CsRbHg2F8 (I-4) by DFT-r2SCAN -> net magnetic moment μ 0.00 μ_B/atom